First-principles data

compound  system  theory  remark  result
the aqueous reaction H2O2 + Si(OH)3(OAl(OH)2(H2O)) → Al(OH)2(OOH)(H2O) + Si(OH)4  undissociated molecules at 1 mol/L in pure water, no explicit solvent  PBE0-D3(BJ)/SMD//B3LYP-D4  checked against only a few measurements  Gibbs energy of reaction at 25 °C 34.4 kJ/mol
the aqueous reaction H2O2 + Si(OH)(SiH3)3 → H2O + Si(OH)(SiH3)2(OSiH3)  undissociated molecules at 1 mol/L in pure water, no explicit solvent  DLPNO-CCSD(T)/CBS//B3LYP-D4 plus ωB97M-V/SMD solvation  checked against only a few measurements  Gibbs energy of reaction at 25 °C -525.8 kJ/mol
solution-phase reaction HF + Si(NH2)(OSiH3)3 → SiF(NH2)(OSiH3)2 + SiH3(OH) (solvent: water)  undissociated molecules at 1 mol/L in pure water, no explicit solvent  r2SCAN-D4/SMD//B3LYP-D4  checked against only a few measurements; the continuum hydrates HF too weakly  Gibbs energy of reaction at 25 °C -36.1 kJ/mol
the aqueous reaction H2O + Si(OH)3(CH2CH2SiH3) → SiH3(CH2CH3) + Si(OH)4  undissociated molecules at 1 mol/L in pure water, no explicit solvent  ωB97M-V/C-PCM//B3LYP-D4  checked against only a few measurements  Gibbs energy of reaction at 25 °C -114.7 kJ/mol
the aqueous reaction SiF(OSiH3)3 + NH2OH → SiF(ONH2)(OSiH3)2 + SiH3(OH)  undissociated molecules at 1 mol/L in pure water, no explicit solvent  ωB97M-V/SMD//B3LYP-D4  checked against only a few measurements  Gibbs energy of reaction at 25 °C 19.2 kJ/mol; electronic energy of reaction 18.9 kJ/mol
the aqueous reaction H3PO4 + Si(OH)3(OSiF3) → Si(OH)3(OP(O)(OH)2) + SiF3(OH)  undissociated molecules at 1 mol/L in pure water, no explicit solvent  ωB97M-V/SMD//B3LYP-D4  checked against only a few measurements  Gibbs energy of reaction at 25 °C 6.7 kJ/mol; electronic energy of reaction 5.2 kJ/mol
solution-phase reaction Br2 + SiH2(SiH3)2 → HBr + SiHBr(SiH3)2 (solvent: water)  undissociated molecules at 1 mol/L in pure water, no explicit solvent  r2SCAN-D4/SMD//B3LYP-D4  checked against only a few measurements  Gibbs energy of reaction at 25 °C -189.0 kJ/mol
HF + Zr(OH)3(OZrF(OH)2) → ZrF2(OH)2 + Zr(OH)4 (in water)  undissociated molecules at 1 mol/L in pure water, no explicit solvent  PBE0-D3(BJ)/SMD//B3LYP-D4  checked against only a few measurements; the continuum hydrates HF too weakly  Gibbs energy of reaction at 25 °C -43.3 kJ/mol
formation of Ta(O)(OH)2(OS(O)2(OH)) and Ta(O)(OH)3 from Ta(O)(OH)2(OTa(O)(OH)2) and H2SO4 in water  undissociated molecules at 1 mol/L in pure water, no explicit solvent  ωB97M-V/C-PCM//B3LYP-D4  checked against only a few measurements  Gibbs energy of reaction at 25 °C 19.6 kJ/mol
the aqueous reaction HF + GeHF(GeH3)2 → GeHF2(GeH3) + GeH4  undissociated molecules at 1 mol/L in pure water, no explicit solvent  ωB97M-V/SMD//B3LYP-D4  checked against only a few measurements; the continuum hydrates HF too weakly  Gibbs energy of reaction at 25 °C -42.8 kJ/mol; electronic energy of reaction -34.3 kJ/mol
the aqueous reaction CH3C(O)OOH + SiF3(SiH3) → CH3COOH + SiF3(OSiH3)  undissociated molecules at 1 mol/L in pure water, no explicit solvent  DLPNO-CCSD(T)/CBS//B3LYP-D4 plus ωB97M-V/SMD solvation  checked against only a few measurements  Gibbs energy of reaction at 25 °C -548.6 kJ/mol
the aqueous reaction H2O + SiH(SiH3)(OSiH3)2 → SiH(OH)(OSiH3)2 + SiH4  undissociated molecules at 1 mol/L in pure water, no explicit solvent  LC-ωPBE-D3(BJ)/SMD//B3LYP-D4  checked against only a few measurements  Gibbs energy of reaction at 25 °C -117.4 kJ/mol
aqueous-phase reaction NH2OH + SiF3(N(SiH3)2) → SiF3(ONH2) + SiH3(NHSiH3)  undissociated molecules at 1 mol/L in pure water, no explicit solvent  PBE0-D3(BJ)/SMD//B3LYP-D4  checked against only a few measurements  Gibbs energy of reaction at 25 °C -16.4 kJ/mol
solution-phase reaction H2O2 + Si(OH)3(OSiF3) → SiF3(OOH) + Si(OH)4 (solvent: water)  undissociated molecules at 1 mol/L in pure water, no explicit solvent  LC-ωPBE-D3(BJ)/SMD//B3LYP-D4  checked against only a few measurements  Gibbs energy of reaction at 25 °C 45.6 kJ/mol
solution-phase reaction H2O2 + Si(OH)3(OHfF3) → HfF3(OOH) + Si(OH)4 (solvent: water)  undissociated molecules at 1 mol/L in pure water, no explicit solvent  ωB97M-V/C-PCM//B3LYP-D4  checked against only a few measurements  Gibbs energy of reaction at 25 °C 3.2 kJ/mol
the aqueous reaction HCl + Al(OH)2(OAl(OH)2(H2O))(H2O) → AlCl(OH)2(H2O) + Al(OH)3(H2O)  undissociated molecules at 1 mol/L in pure water, no explicit solvent  LC-ωPBE-D3(BJ)/SMD//B3LYP-D4  checked against only a few measurements  Gibbs energy of reaction at 25 °C 1.3 kJ/mol
the aqueous reaction H2O2 + SiH2(OH)(SiH2OH) → H2O + SiH2(OH)(OSiH2OH)  undissociated molecules at 1 mol/L in pure water, no explicit solvent  LC-ωPBE-D3(BJ)/SMD//B3LYP-D4  checked against only a few measurements  Gibbs energy of reaction at 25 °C -557.8 kJ/mol
aqueous-phase reaction HCl + Si(CH3)3(OSi(OH)3) → SiCl(CH3)3 + Si(OH)4  undissociated molecules at 1 mol/L in pure water, no explicit solvent  PBE0-D3(BJ)/SMD//B3LYP-D4  checked against only a few measurements  Gibbs energy of reaction at 25 °C -13.9 kJ/mol
aqueous reaction H3PO4 + Zn(OH)(OIn(OH)2(H2O))(H2O)2 → Zn(OH)(OP(O)(OH)2)(H2O)2 + In(OH)3(H2O)  undissociated molecules at 1 mol/L in pure water, no explicit solvent  DLPNO-CCSD(T)/CBS//B3LYP-D4 plus ωB97M-V/SMD solvation  checked against only a few measurements  Gibbs energy of reaction at 25 °C -15.4 kJ/mol
the aqueous reaction HF + Si(OH)2(CH2SiH3)2 → SiH3(CH3) + SiF(OH)2(CH2SiH3)  undissociated molecules at 1 mol/L in pure water, no explicit solvent  PBE0-D3(BJ)/SMD//B3LYP-D4  checked against only a few measurements; the continuum hydrates HF too weakly  Gibbs energy of reaction at 25 °C -128.5 kJ/mol
solution-phase reaction CH3C(O)OOH + SnH3(GeH3) → CH3COOH + SnH3(OGeH3) (solvent: water)  undissociated molecules at 1 mol/L in pure water, no explicit solvent  PBE0-D3(BJ)/SMD//B3LYP-D4  checked against only a few measurements  Gibbs energy of reaction at 25 °C -315.0 kJ/mol
solution-phase reaction H2O + SiH(OH)(GeH3)(SiH3) → Si(OH)2(GeH3)(SiH3) + H2 (solvent: water)  undissociated molecules at 1 mol/L in pure water, no explicit solvent  PBE0-D3(BJ)/SMD//B3LYP-D4  checked against only a few measurements  Gibbs energy of reaction at 25 °C -66.7 kJ/mol
aq. reaction yielding HF + Si(SiH3)3(OP(O)(OH)2) from SiF(SiH3)3 + H3PO4  undissociated molecules at 1 mol/L in pure water, no explicit solvent  r2SCAN-D4/SMD//B3LYP-D4  checked against only a few measurements; the continuum hydrates HF too weakly  Gibbs energy of reaction at 25 °C 36.1 kJ/mol
solution-phase reaction HF + SiH(OH)2(SiH3) → SiHF(OH)2 + SiH4 (solvent: water)  undissociated molecules at 1 mol/L in pure water, no explicit solvent  ωB97M-V/C-PCM//B3LYP-D4  checked against only a few measurements  Gibbs energy of reaction at 25 °C -169.7 kJ/mol
the aqueous reaction H3PO4 + InCl2(NH2)(H2O) → NH3 + P(O)(OH)2(OInCl2(H2O))  undissociated molecules at 1 mol/L in pure water, no explicit solvent  LC-ωPBE-D3(BJ)/SMD//B3LYP-D4  checked against only a few measurements  Gibbs energy of reaction at 25 °C 5.4 kJ/mol
the aqueous reaction CH3C(O)OOH + GeF(OH)2(SiH3) → CH3COOH + GeF(OH)2(OSiH3)  undissociated molecules at 1 mol/L in pure water, no explicit solvent  r2SCAN-D4/SMD//B3LYP-D4  checked against only a few measurements  Gibbs energy of reaction at 25 °C -417.4 kJ/mol
the aqueous reaction SiF3(CH3) + H2O → CH4 + SiF3(OH)  undissociated molecules at 1 mol/L in pure water, no explicit solvent  LC-ωPBE-D3(BJ)/SMD//B3LYP-D4  checked against only a few measurements  Gibbs energy of reaction at 25 °C -76.2 kJ/mol
the aqueous reaction H2O + GeF2(GeH3)2 → GeH4 + GeF2(OH)(GeH3)  undissociated molecules at 1 mol/L in pure water, no explicit solvent  ωB97M-V/C-PCM//B3LYP-D4  checked against only a few measurements  Gibbs energy of reaction at 25 °C -26.5 kJ/mol
the aqueous reaction Si(NH2)(OSiH3)3 + H2O → Si(OH)(NH2)(OSiH3)2 + SiH3(OH)  undissociated molecules at 1 mol/L in pure water, no explicit solvent  ωB97M-V/C-PCM//B3LYP-D4  checked against only a few measurements  Gibbs energy of reaction at 25 °C 4.9 kJ/mol
solution-phase reaction H2SO4 + Si(OH)3(OSiF3) → SiF3(OS(O)2(OH)) + Si(OH)4 (solvent: water)  undissociated molecules at 1 mol/L in pure water, no explicit solvent  ωB97M-V/C-PCM//B3LYP-D4  checked against only a few measurements  Gibbs energy of reaction at 25 °C 48.7 kJ/mol
solution-phase reaction SiH2F(GeH3) + H2O2 → H2O + SiHF(OH)(GeH3) (solvent: water)  undissociated molecules at 1 mol/L in pure water, no explicit solvent  r2SCAN-D4/SMD//B3LYP-D4  checked against only a few measurements  Gibbs energy of reaction at 25 °C -436.7 kJ/mol
aqueous-phase reaction H2O + SiF3(N(SiH3)2) → SiF3(OH) + SiH3(NHSiH3)  undissociated molecules at 1 mol/L in pure water, no explicit solvent  r2SCAN-D4/SMD//B3LYP-D4  checked against only a few measurements  Gibbs energy of reaction at 25 °C -42.2 kJ/mol